Computed values

[r2SCAN+rVV10] TiN/o-Hf₀.₅Zr₀.₅O₂/TiN stack in short circuit ((001)-oriented Pca2_1 film, Ti-terminated (111) electrodes), 8 cation planes thick, ordered alloy, rock-salt TiN strained to fit the film, abrupt single-domain model, polarization counted from cubic fluorite, with 1/2 O removed and 1/2 N added for each outermost cation at its top interface, polarized away from the top interface, at the interface that the polarization points away from (remark: not checked against measurements; the film became distorted at an interface): areal density of contacts from the film's Hf to the electrode's Ti = 12.6 per nm², shortest length of contacts from the film's Hf to the electrode's Ti = 2.90 Å, mean length of contacts from the film's Hf to the electrode's Ti = 3.40 Å, areal density of contacts from the film's Zr to the electrode's Ti = 12.6 per nm², shortest length of contacts from the film's Zr to the electrode's Ti = 2.93 Å, mean length of contacts from the film's Zr to the electrode's Ti = 3.44 Å